Relaxed structures from a DFT study of interstitial H near the interface of Hf0.5Zr0.5O2/SiO2 on Si(001)

They can include metastable forms and reference structures, such as a clean host or a free molecule. Learned potentials proposed many of the starting structures, and made any amorphous part.

A periodic cell (H5Hf17O130Si122Zr16, charge -1), relaxed in HSE06:
290
Lattice="10.8885 0 0 0 10.8885 0 1.0861 -0.355 38.0228" pbc="T T T"
O 2.873 2.716 0.198
O 8.336 8.11 0.247
Si 4.047 3.844 0.311
Si 9.48 9.262 0.276
Si 1.61 1.72 0.442
Si 2.023 7.049 0.38
Si 4.124 9.389 0.449
Si 7.218 6.968 0.516
Si 7.522 1.792 0.588
Si 9.192 3.567 0.639
Si 2.844 0.047 1.643
Si 0.26 8.14 1.554
Si 8.499 0.011 1.727
Si 5.689 2.774 1.678
Si 3.039 5.459 1.73
Si 8.321 5.378 1.82
Si 5.65 8.187 1.766
Si 0.116 2.752 1.876
Si 4.289 1.371 2.999
Si 9.804 6.787 3.01
Si 1.544 9.52 3.016
Si 1.577 4.151 3.083
Si 4.355 6.793 3.143
Si 7.053 9.566 3.062
Si 9.797 1.282 3.21
Si 6.941 4.096 3.179
Si 5.647 0.017 4.398
Si 2.943 2.733 4.39
Si 2.927 8.179 4.4
Si 8.422 8.157 4.38
Si 8.365 2.695 4.453
Si 0.23 5.48 4.452
Si 0.271 10.824 4.508
Si 5.657 5.458 4.551
Si 1.622 1.362 5.798
Si 6.997 1.351 5.795
Si 4.264 4.071 5.817
Si 9.75 4.08 5.785
Si 1.584 6.833 5.794
Si 7.075 6.827 5.815
Si 4.302 9.532 5.775
Si 9.75 9.485 5.809
Si 8.377 -0.017 7.125
Si 0.23 2.716 7.141
Si 5.651 2.718 7.148
Si 2.924 5.46 7.147
Si 5.678 8.18 7.147
Si 2.968 0.008 7.167
Si 8.409 5.437 7.171
Si 0.22 8.146 7.173
Si 9.732 1.348 8.483
Si 4.33 1.367 8.533
Si 1.577 4.101 8.503
Si 7.014 4.07 8.504
Si 4.311 6.797 8.5
Si 9.76 6.792 8.546
Si 1.587 9.516 8.503
Si 7.044 9.532 8.517
Si 11.073 -0.036 9.832
Si 2.973 2.773 9.846
Si 5.709 0.012 9.877
Si 8.361 2.693 9.856
Si 5.664 5.432 9.867
Si 11.112 5.427 9.895
Si 2.967 8.17 9.86
Si 8.382 8.156 9.888
Si 1.579 1.363 11.074
Si 9.694 4.069 11.204
Si 1.605 6.808 11.22
Si 7.003 6.793 11.236
Si 4.369 9.521 11.205
Si 7.041 1.348 11.293
Si 4.337 4.094 11.283
Si 9.725 9.519 11.268
Si 2.982 0.072 12.407
Si 11.075 2.637 12.428
Si 8.345 5.432 12.594
Si 2.987 5.51 12.61
Si 5.693 8.164 12.637
Si 11.129 8.155 12.579
Si 8.345 -0.058 12.689
Si 5.696 2.719 12.67
Si 1.546 4.029 13.694
Si 1.691 9.585 13.748
Si 4.294 1.3 13.933
Si 9.803 1.299 13.917
Si 9.747 6.796 13.926
Si 7.025 4.094 14.068
Si 4.275 6.908 14.065
Si 7.02 9.465 14.147
Si 2.634 2.511 15.059
Si 10.95 5.158 15.06
Si 0.575 0.164 15.156
Si 8.751 2.917 15.208
Si 3.307 8.773 15.23
Si 5.121 10.392 15.234
Si 5.866 5.758 15.347
Si 8.264 7.839 15.453
O 1.575 1.382 15.566
O 9.863 4.051 15.643
O 7.091 6.754 15.745
H 0.857 5.779 16.138
O 3.029 3.326 16.4
O 8.265 2.108 16.54
H 5.405 -0.066 16.63
O 11.231 10.253 16.563
O 2.529 8.69 16.692
O 5.126 5.446 16.757
O 8.951 8.115 16.916
Si 1.317 9.382 17.55
O 6.454 3.48 17.669
O 10.06 5.939 17.947
Si 7.856 2.721 17.993
Si 2.57 3.384 17.956
O 1.06 4.008 18.075
Si 5.338 4.576 18.103
Si 9.819 7.523 18.17
O 11.262 8.246 18.195
O 9.189 3.545 18.451
O 2.606 1.904 18.565
O 3.841 4.169 18.61
Si 10.488 4.526 18.637
O 1.96 10.28 18.721
O 7.428 1.634 19.074
O 6.06 5.321 19.323
H 5.498 7.939 19.277
Si 2.016 0.786 19.559
O 9.049 7.768 19.587
O 11.385 1.257 19.9
O 6.563 10.261 20.111
O 10.688 4.767 20.206
Si 7.473 0.671 20.373
O 9.06 0.328 20.525
O 2.856 0.667 20.913
Si 6.387 5.078 20.882
Hf 5.91 8.596 20.924
Si 10.354 1.063 21.108
O 7.835 4.468 21.2
Si 9.174 8.015 21.194
O 5.254 4.103 21.526
O 6.317 6.567 21.522
O 10.329 8.973 21.621
O 3.355 5.869 21.72
O 7.052 1.363 21.754
O 10.057 2.46 21.941
Zr 9.739 4.514 21.871
O 7.755 8.519 21.871
O 4.235 8.375 22.029
O 9.316 6.618 22.06
O 1.628 7.812 22.14
O 2.82 3.244 22.255
Si 3.887 4.439 22.287
O 10.991 0.311 22.39
Si 3.075 7.287 22.434
O 4.988 -0.155 22.741
Hf 3.214 1.071 22.825
O 11.298 4.857 23.205
Zr 0.681 9.278 23.154
Zr 7.561 6.723 23.337
O 2.522 10.056 23.413
Hf 6.457 0.996 23.601
O 1.589 1.861 23.807
O 4.854 2.205 23.768
O 3.812 4.714 23.928
O 6.47 5.096 23.887
Hf 10.442 1.606 23.995
O 8.859 4.946 23.98
O 8.413 2.092 24.092
O 3.347 7.285 24.098
O 5.894 7.668 24.139
Zr 4.48 9.31 24.131
Hf 1.852 3.859 24.232
O 11.469 7.874 24.697
O 10.609 -0.199 24.813
Zr 10.428 6.071 24.795
O 8.721 7.501 24.831
O 6.316 10.207 24.851
Zr 7.526 3.695 25.073
Hf 5.047 6.009 25.052
O 3.754 0.434 25.196
O 10.987 3.142 25.329
O 1.381 5.547 25.524
O 6.566 1.731 25.636
Zr 4.536 2.311 25.87
O 2.686 3.092 25.994
O 5.606 4.119 26.013
Hf 2.157 7.387 26.043
O 3.7 8.847 26.053
O 6.703 6.339 26.417
O 3.762 6.117 26.584
O 8.622 9.795 26.605
O 9.766 6.046 26.673
Zr 6.831 -0.181 26.767
Hf 8.298 7.63 26.833
Hf 10.535 10.492 26.841
O 1.46 0.833 26.947
O 1.263 9.167 26.935
O 7.985 3.791 26.994
Zr 3.034 10.525 26.959
O 9.941 1.517 27.137
Hf 0.916 2.772 27.211
O 4.73 0.908 27.463
O 6.49 8.881 27.624
Zr 6.488 4.958 27.953
O 1.894 6.928 28.113
O 9.96 7.958 28.117
O 7.289 1.148 28.256
O 10.379 3.962 28.288
O 2.225 3.821 28.418
Hf 8.862 2.544 28.461
O 4.908 3.647 28.482
Zr 3.333 5.531 28.551
O 8.016 6.204 28.631
Hf 9.944 5.909 28.818
O 5.192 6.435 28.93
O 10.618 10.369 28.948
Zr 11.711 8.553 29.047
O 2.782 9.727 28.953
Zr 5.608 1.879 29.275
O 0.917 1.904 29.475
O 7.279 3.481 29.499
Hf 5.767 8.377 29.451
O 5.402 10.501 29.767
O 3.73 1.527 29.994
O 11.065 6.973 30.206
Hf 2.367 2.999 30.286
O 9.248 1.903 30.358
O 2.925 5.131 30.462
O 7.368 8.253 30.461
Hf 3.591 10.384 30.601
Zr 10.883 0.523 30.661
O 9.541 4.679 30.86
O 4.416 8.498 30.986
O 0.92 9.39 30.973
O 5.846 2.523 31.357
Zr 7.916 3.268 31.484
O 1.97 0.873 31.714
O 1.068 3.727 31.74
Si 7.718 8.454 32.018
Si 10.587 4.525 32.063
O 3.507 3.406 32.168
O 7.094 4.967 32.195
Hf 11.168 7.891 32.21
O 9.18 7.904 32.28
O 9.891 0.139 32.386
O 2.406 7.244 32.355
O 7.473 9.998 32.408
Zr 2.518 5.215 32.543
Si 4.831 2.627 32.621
O 7.826 1.749 32.748
O 11.235 5.846 32.714
O 3.24 9.87 32.802
O 6.532 7.636 32.862
Si 8.42 0.284 33.022
O 4.265 1.159 33.034
Hf 4.078 7.985 33.029
Si 2.763 0.5 33.096
O 4.762 5.994 33.062
O 9.819 3.614 33.199
Si 6.405 5.988 33.199
O 5.432 3.344 33.962
O 11.201 8.726 34.026
O 1.941 0.797 34.423
O 2.455 5.25 34.51
O 8.269 0.092 34.648
O 7.212 5.878 34.617
Si 10.016 3.456 34.844
O 3.443 7.665 34.911
O 11.535 2.899 35.217
O 8.829 2.52 35.379
O 9.65 4.92 35.416
O 9.288 7.474 35.366
O 3.502 2.548 35.469
Si 5.125 2.812 35.48
Si 2.477 6.503 35.525
Si 10.78 8.154 35.456
O 6.225 1.602 35.63
Si 1.976 1.958 35.557
Si 8.507 6.076 35.581
Si 7.834 1.267 35.659
O 11.861 7.021 35.848
O 5.449 3.806 36.739
O 10.816 9.232 36.71
O 1.892 1.259 37.021
O 2.907 5.924 36.991
O 7.881 6.014 37.083
O 8.166 0.805 37.166
H 10.762 3.638 37.336
H 5.861 9.608 37.265
O 4.124 7.906 38.006

A periodic cell (H9Hf34O260Si244Zr32, charge +1), relaxed in HSE06:
579
Lattice="10.8885 10.8885 0 -10.8885 10.8885 0 1.0861 -0.355 38.0228" pbc="T T T"
O 2.858 13.609 0.15
O -2.558 8.107 0.212
O -8.028 13.611 0.15
O -2.558 18.995 0.211
Si -1.421 9.266 0.276
Si -6.854 14.737 0.296
Si 4.033 14.735 0.295
Si -1.421 20.153 0.274
Si 1.602 1.724 0.423
Si 2.015 7.058 0.39
Si -6.773 9.387 0.438
Si 4.116 9.39 0.439
Si 1.599 12.612 0.422
Si 2.014 17.943 0.387
Si -3.676 6.97 0.51
Si -3.676 17.857 0.507
Si -1.705 3.57 0.626
Si -3.376 12.684 0.589
Si 7.51 12.683 0.589
Si -1.704 14.46 0.626
Si 0.251 8.15 1.557
Si -8.052 10.941 1.629
Si 2.836 10.942 1.63
Si 0.251 19.038 1.556
Si 3.033 5.459 1.727
Si -2.402 10.902 1.726
Si 8.487 10.902 1.724
Si -5.212 13.669 1.669
Si 5.676 13.669 1.669
Si 3.032 16.346 1.726
Si -2.568 5.383 1.811
Si -5.245 8.191 1.757
Si 5.645 8.191 1.756
Si -2.569 16.272 1.812
Si 0.11 2.759 1.859
Si 0.11 13.648 1.86
Si -1.092 6.793 3.004
Si -9.352 9.534 3.006
Si 1.537 9.534 3.007
Si -6.61 12.266 2.987
Si 4.277 12.266 2.987
Si -1.092 17.681 3.004
Si 1.567 4.155 3.075
Si -6.539 6.797 3.133
Si 4.351 6.798 3.133
Si -3.847 9.568 3.058
Si 7.042 9.568 3.057
Si 1.567 15.043 3.076
Si -1.096 1.29 3.197
Si -3.957 4.107 3.165
Si -1.096 12.179 3.197
Si -3.957 14.995 3.166
Si -2.531 2.707 4.44
Si 0.222 5.488 4.446
Si -7.968 8.189 4.39
Si -2.474 8.163 4.378
Si 2.921 8.19 4.39
Si -5.25 10.915 4.391
Si 5.638 10.915 4.39
Si -7.952 13.627 4.384
Si -2.531 13.595 4.441
Si 2.937 13.627 4.386
Si 0.222 16.376 4.447
Si -2.474 19.052 4.378
Si -5.237 5.466 4.542
Si -10.623 10.836 4.501
Si 0.265 10.836 4.501
Si -5.237 16.355 4.543
Si -1.148 4.09 5.776
Si 4.261 4.08 5.808
Si -3.822 6.834 5.809
Si 1.578 6.845 5.784
Si -6.594 9.542 5.765
Si -1.142 9.496 5.8
Si 4.294 9.542 5.765
Si -9.273 12.259 5.792
Si -3.897 12.251 5.784
Si 1.615 12.258 5.793
Si 6.991 12.252 5.784
Si -1.148 14.978 5.776
Si 4.262 14.969 5.809
Si -3.822 17.723 5.809
Si 1.578 17.733 5.784
Si -1.142 20.385 5.8
Si 0.223 2.729 7.134
Si 2.92 5.473 7.138
Si -5.217 8.191 7.141
Si 5.67 8.191 7.14
Si -2.515 10.885 7.116
Si 8.373 10.887 7.116
Si -5.24 13.617 7.144
Si 0.222 13.616 7.135
Si 5.649 13.618 7.145
Si 2.921 16.36 7.139
Si -2.486 5.448 7.169
Si 0.218 8.158 7.169
Si -7.927 10.906 7.164
Si 2.961 10.905 7.165
Si -2.486 16.336 7.168
Si 0.218 19.047 7.169
Si -1.162 1.363 8.477
Si -3.875 4.081 8.503
Si 1.571 4.116 8.491
Si -6.582 6.809 8.493
Si -1.133 6.807 8.54
Si 4.305 6.81 8.493
Si -9.306 9.53 8.502
Si -3.849 9.546 8.503
Si 1.581 9.528 8.504
Si 7.037 9.548 8.502
Si -1.162 12.25 8.478
Si -6.563 12.266 8.527
Si 4.323 12.268 8.525
Si -3.878 14.97 8.501
Si 1.572 15.002 8.491
Si -1.134 17.695 8.538
Si 2.965 2.786 9.837
Si 0.179 10.87 9.832
Si 11.068 10.871 9.83
Si 2.963 13.672 9.84
Si -5.229 5.446 9.864
Si 0.223 5.444 9.888
Si 5.658 5.447 9.864
Si -7.924 8.18 9.861
Si -2.51 8.178 9.882
Si 2.964 8.179 9.864
Si 8.377 8.18 9.876
Si -5.181 10.911 9.871
Si 5.705 10.915 9.87
Si -2.529 13.596 9.858
Si 8.365 13.597 9.861
Si 0.223 16.33 9.885
Si 1.575 1.382 11.073
Si 1.571 12.269 11.077
Si -1.183 4.086 11.203
Si -3.886 6.815 11.221
Si 1.598 6.818 11.225
Si 6.999 6.821 11.217
Si -6.516 9.53 11.198
Si 4.367 9.537 11.198
Si -1.187 14.974 11.196
Si 1.598 17.707 11.218
Si 4.326 4.106 11.273
Si -1.171 9.541 11.269
Si 9.716 9.54 11.262
Si -3.85 12.245 11.29
Si 7.038 12.247 11.288
Si 4.328 14.993 11.272
Si 0.2 2.66 12.443
Si -7.904 10.974 12.394
Si 2.979 10.974 12.402
Si 0.185 13.545 12.44
Si -2.535 5.464 12.576
Si 2.979 5.514 12.615
Si -5.19 8.178 12.636
Si 0.233 8.177 12.581
Si 5.697 8.188 12.632
Si -2.534 16.358 12.565
Si 2.977 16.402 12.606
Si 0.229 19.062 12.572
Si -2.545 10.853 12.704
Si 8.342 10.85 12.698
Si -5.202 13.618 12.658
Si 5.69 13.619 12.659
Si 1.558 4.039 13.736
Si -9.206 9.603 13.727
Si 1.679 9.609 13.748
Si 1.545 14.933 13.714
Si -1.144 6.819 13.931
Si -6.597 12.196 13.929
Si -1.094 12.217 13.937
Si 4.291 12.203 13.926
Si 9.798 12.217 13.919
Si -1.149 17.71 13.929
Si -6.619 6.914 14.048
Si 4.266 6.933 14.044
Si -3.859 15.017 14.009
Si 7.029 15.011 14.026
Si -3.869 9.477 14.155
Si 7.018 9.481 14.156
Si 0.567 0.179 15.14
Si 2.637 2.493 15.09
Si 0.059 5.186 15.07
Si 2.638 13.407 15.07
Si 0.056 16.075 15.064
Si -2.144 2.973 15.189
Si -7.6 8.767 15.2
Si 3.292 8.784 15.221
Si -5.782 10.393 15.229
Si 5.111 10.407 15.231
Si 0.575 11.081 15.167
Si -2.155 13.872 15.189
Si -5.014 5.766 15.32
Si 5.875 5.773 15.29
Si -2.631 7.846 15.471
Si 8.253 7.846 15.474
O 1.57 1.375 15.62
O 1.578 12.289 15.609
O -1.033 4.091 15.675
O -1.04 14.986 15.673
O -3.809 6.766 15.776
O 7.074 6.764 15.782
H 0.835 5.811 16.163
H 0.833 16.703 16.154
O 3.077 14.206 16.417
O 3.081 3.241 16.469
O -2.726 13.127 16.529
O 8.204 13.097 16.531
O 0.307 21.116 16.529
O 0.335 10.261 16.571
H -5.512 10.82 16.632
H 5.389 10.836 16.632
O 5.129 5.372 16.687
O 2.512 8.667 16.695
O 5.158 16.283 16.736
O 2.491 19.522 16.664
O -1.962 8.1 16.964
O -1.965 18.99 16.966
Si 1.309 9.38 17.54
Si 1.297 20.257 17.497
O 6.497 14.424 17.94
Si 2.612 3.409 17.995
O -0.816 5.944 18.024
Si -3.003 13.638 18.033
Si 7.898 13.621 18.025
Si 2.609 14.282 17.959
O -4.389 14.474 17.985
O -0.823 16.839 18.026
O 1.095 4.004 18.107
Si 5.34 4.695 18.12
O 1.095 14.899 18.075
Si 5.339 15.53 18.14
Si -1.078 7.533 18.208
O 0.355 8.276 18.237
Si -1.081 18.427 18.213
O 0.352 19.18 18.247
O -1.639 3.512 18.514
O -1.632 14.391 18.507
O 3.849 4.264 18.649
O -8.872 10.319 18.6
O 2.666 12.811 18.599
O 3.849 15.1 18.641
Si -0.354 15.411 18.646
Si -0.364 4.525 18.666
O 1.987 10.278 18.705
O 2.72 2.007 18.799
O -3.393 12.414 18.989
O 7.543 12.409 19.004
O -4.925 5.562 19.323
O 5.954 5.679 19.256
Si -8.824 11.618 19.546
Si 2.067 11.662 19.541
O -1.851 7.763 19.648
O -1.851 18.674 19.654
O 0.551 1.213 19.891
O 0.559 12.152 19.917
O -4.235 10.106 19.991
O 6.669 10.129 20.005
O -0.145 4.754 20.247
O -0.117 15.64 20.224
Si -3.358 11.458 20.274
Si 7.55 11.474 20.302
O -1.772 11.153 20.496
H 3.258 2.861 20.644
O 9.127 11.142 20.558
Si -4.504 5.202 20.843
Si -4.441 16.186 20.752
O -7.992 11.373 20.904
O 2.929 11.492 20.893
O -3.004 15.527 21.015
Si -0.471 1.026 21.102
Si -0.503 11.933 21.086
O -3.049 4.586 21.16
Si -1.68 8.014 21.243
Hf -4.894 8.807 21.298
Hf 6.009 8.844 21.317
Si -1.686 18.922 21.25
O -5.511 15.157 21.418
O -4.536 6.679 21.534
O 6.409 6.741 21.493
O 5.29 15.061 21.485
O 3.141 3.056 21.587
O -0.512 8.973 21.626
O -0.514 19.883 21.634
O 3.261 5.784 21.655
O -3.84 12.121 21.657
O 7.066 12.152 21.676
O 3.254 16.65 21.721
Zr -1.138 15.392 21.818
O -0.815 2.43 21.913
Zr -1.139 4.5 21.867
O -6.732 8.232 21.948
O -0.86 13.323 21.917
O 4.171 8.244 21.967
O -3.039 8.581 22.035
Si 3.945 4.397 22.097
O -1.542 6.619 22.119
O 7.864 8.627 22.065
O -1.551 17.521 22.112
O 1.565 7.709 22.195
O 2.856 14.046 22.206
Si 3.896 15.261 22.243
O 1.556 18.587 22.199
O 0.25 0.32 22.382
Si 3.026 7.194 22.412
O 0.149 11.194 22.376
Si 3.02 18.075 22.426
O -5.457 10.24 22.61
O 5.438 10.28 22.62
Hf -7.774 11.846 22.827
Hf 3.134 11.952 22.802
Zr 0.704 9.259 23.156
O 0.39 15.7 23.193
Zr 0.688 20.11 23.172
O 0.405 4.827 23.264
O -8.294 9.939 23.33
O 2.602 9.978 23.311
Zr -3.319 6.635 23.354
Zr -3.311 17.55 23.368
Hf -4.318 11.743 23.546
O 1.69 2.1 23.563
Hf 6.598 11.762 23.565
O -6.036 12.78 23.558
O 4.893 12.82 23.604
O 3.733 4.414 23.732
O 1.585 12.728 23.767
O -4.458 15.919 23.819
O -4.419 5.017 23.883
O 3.847 15.478 23.901
Hf -0.392 1.618 23.964
O -2.031 4.902 23.986
Hf -0.46 12.46 23.982
O -2.495 12.877 24.032
O -2.062 15.787 23.966
O 3.34 7.13 24.081
O -5.013 7.599 24.114
O 5.867 7.611 24.109
O 8.472 12.881 24.053
O 3.34 18.083 24.096
Zr -6.424 9.162 24.167
Zr 4.452 9.21 24.163
Hf 1.841 14.73 24.227
Hf 1.795 3.965 24.471
O 0.595 7.867 24.721
O 0.563 18.729 24.725
Zr -0.524 6.118 24.803
O -2.201 7.483 24.834
O -0.265 10.656 24.791
O 10.695 10.714 24.796
Zr -0.48 16.919 24.789
O -2.178 18.352 24.834
O -4.688 10.173 24.944
O 6.225 10.18 24.942
Hf 5.025 5.907 25.016
Zr -3.409 14.515 25.044
O 3.697 11.233 25.12
O -7.261 11.253 25.099
Zr 7.519 14.517 25.086
Hf 5.032 16.802 25.055
O 0.104 13.974 25.306
O 0.143 3.013 25.378
O -4.348 12.587 25.538
O 6.587 12.596 25.548
O 1.371 16.379 25.505
O 1.282 5.541 25.651
Zr -6.379 13.062 25.735
Zr 4.531 13.098 25.755
O 2.703 13.912 25.95
O -5.351 14.907 25.908
O 5.584 14.916 25.994
O 2.701 3.026 26.055
Hf 2.151 7.365 26.096
O -7.195 8.78 26.067
O 3.697 8.785 26.065
Hf 2.14 18.208 26.074
O 6.664 6.271 26.345
O -4.207 6.285 26.392
O 3.725 6.006 26.532
O -2.283 9.772 26.589
O 8.623 9.77 26.558
O 3.748 16.937 26.574
O -1.173 6.018 26.663
O -1.123 16.896 26.659
Hf 8.289 7.594 26.839
Hf -0.37 10.461 26.843
Hf 10.53 10.453 26.844
Zr -4.084 10.652 26.817
Zr 6.829 10.653 26.812
Hf -2.621 7.603 26.86
O 1.262 9.143 26.936
O 1.454 11.684 26.922
O -2.941 14.642 26.945
O 1.262 20.01 26.935
O 1.461 0.771 26.955
O -2.913 3.766 26.983
Zr -7.875 10.464 26.98
Zr 3.016 10.497 26.968
O -0.961 12.374 27.116
O 9.933 12.351 27.186
Hf 0.918 13.622 27.22
Hf 0.92 2.688 27.34
O -6.182 11.765 27.368
O 4.705 11.802 27.386
O -4.384 8.82 27.629
O 6.532 8.817 27.621
Zr -4.404 15.827 27.939
Zr 6.481 15.829 27.967
O 1.956 6.943 28.136
O -0.934 7.924 28.104
O 1.886 17.774 28.111
O -0.946 18.818 28.098
O 7.253 12.047 28.235
O -3.634 12.053 28.221
O -0.527 3.939 28.286
O -0.522 14.828 28.255
O 2.218 3.804 28.449
O 2.23 14.666 28.393
Hf -2.029 13.413 28.452
Hf 8.847 13.409 28.477
O -5.98 14.565 28.489
O 4.895 14.575 28.529
Zr 3.356 5.496 28.582
O -2.898 6.204 28.628
Zr 3.342 16.372 28.575
O -2.888 17.077 28.587
Hf -0.968 5.879 28.844
Hf -0.952 16.765 28.825
O -5.7 6.42 28.922
O 5.201 6.425 28.889
O -0.289 10.344 28.928
O 10.613 10.334 28.935
O -8.124 9.71 28.956
O 2.754 9.737 28.951
Zr 0.808 8.53 29.062
Zr 0.808 19.409 29.058
Zr -5.292 12.794 29.265
Zr 5.589 12.793 29.273
O 0.92 1.876 29.439
O 0.897 12.771 29.431
Hf -5.122 8.345 29.473
Hf 5.771 8.354 29.463
O -3.604 14.374 29.47
O 7.278 14.369 29.493
O -5.49 10.482 29.699
O 5.396 10.476 29.692
O -7.158 12.406 29.951
O 3.725 12.403 29.959
O 0.177 6.937 30.187
O 0.162 17.832 30.189
Hf 2.36 2.977 30.319
O -1.654 12.771 30.329
Hf 2.34 13.859 30.286
O 9.252 12.771 30.35
O 2.947 5.098 30.471
O -3.516 8.231 30.464
O 7.371 8.221 30.462
O 2.882 15.988 30.451
Hf -7.279 10.376 30.595
Hf 3.604 10.375 30.592
Zr -0.02 11.388 30.657
Zr 10.873 11.375 30.668
O -1.356 4.681 30.835
O -1.348 15.559 30.821
O -6.471 8.497 30.98
O 4.416 8.491 30.969
O 0.875 9.37 30.968
O 0.883 20.255 30.971
O -5.06 13.418 31.32
O 5.835 13.398 31.333
Zr 7.907 14.149 31.505
Zr -2.981 14.153 31.487
O 1.962 0.872 31.676
O 1.047 3.714 31.731
O 1.955 11.753 31.673
O 1.045 14.581 31.735
Si -3.176 8.429 32.028
Si 7.71 8.425 32.026
Si -0.317 15.397 32.044
Si -0.318 4.521 32.053
O 3.495 14.273 32.145
O 3.488 3.375 32.175
O -3.819 4.953 32.182
Hf 0.271 7.878 32.24
O -3.817 15.846 32.172
Hf 0.269 18.761 32.237
O 2.401 7.225 32.343
O -1.715 7.871 32.275
O 2.398 18.108 32.341
O -1.718 18.755 32.279
O -3.421 9.975 32.401
O 7.466 9.972 32.398
O -1.017 11.027 32.367
O 9.874 11.008 32.37
Zr 2.514 5.2 32.572
Si -6.062 13.493 32.608
Si 4.818 13.493 32.605
Zr 2.508 16.078 32.564
O 0.338 5.832 32.71
O -3.094 12.615 32.705
O 7.807 12.609 32.719
O 0.338 16.712 32.697
O -7.685 9.851 32.765
O 3.205 9.85 32.763
O -4.374 7.616 32.855
O 6.509 7.616 32.853
Hf -6.832 7.967 33.048
Hf 4.064 7.972 33.043
Si 8.404 11.149 33.022
Si -2.487 11.16 33.017
O -6.621 12.003 32.96
O 4.252 12.011 32.968
O 4.74 5.975 33.053
Si -8.138 11.376 33.071
Si 2.741 11.373 33.069
O 4.741 16.866 33.054
O -1.112 3.608 33.167
Si -4.502 5.969 33.202
Si 6.386 5.967 33.198
O -1.118 14.496 33.161
O -5.455 14.204 33.939
O 5.422 14.206 33.938
O 0.293 8.731 34.022
O 0.294 19.613 34.021
O 1.93 0.796 34.388
O 1.921 11.679 34.388
O 2.445 5.247 34.517
O 2.438 16.133 34.512
O -3.69 5.86 34.607
O -2.635 10.98 34.634
O 8.253 10.969 34.64
O -3.691 16.747 34.603
Si -0.895 3.447 34.828
Si -0.898 14.337 34.823
O 3.422 7.657 34.898
O 3.413 18.543 34.901
O 0.63 2.89 35.168
O 0.625 13.776 35.166
O -1.62 7.47 35.34
O -2.092 13.406 35.339
O 8.803 13.398 35.339
O -1.624 18.361 35.339
O 3.489 2.542 35.416
O -1.252 4.916 35.382
O 3.484 13.426 35.416
O -1.251 15.808 35.376
Si 1.962 1.956 35.535
Si 2.456 6.502 35.541
Si -0.134 8.158 35.461
Si 1.957 12.84 35.533
Si -5.775 13.691 35.472
Si 5.108 13.688 35.469
Si 2.448 17.384 35.54
Si -0.136 19.043 35.461
Si -2.395 6.07 35.578
O -4.684 12.473 35.613
O 6.205 12.473 35.605
Si -2.396 16.958 35.575
Si -3.073 12.149 35.659
Si 7.815 12.146 35.658
O 0.948 7.015 35.82
O 0.941 17.896 35.822
O -0.083 9.236 36.701
O -5.451 14.695 36.713
O 5.434 14.691 36.711
O -0.083 20.122 36.7
O 1.883 1.259 36.992
O 2.884 5.93 36.996
O 1.878 12.146 36.992
O 2.88 16.814 36.995
O -3.014 6.007 37.073
O -3.014 16.894 37.071
H -5.041 9.603 37.248
H 5.848 9.606 37.25
O -2.727 11.698 37.157
O 8.156 11.697 37.158
H -0.148 3.634 37.313
H -0.148 14.524 37.314
O -6.772 7.902 37.986
O 4.117 7.906 37.987
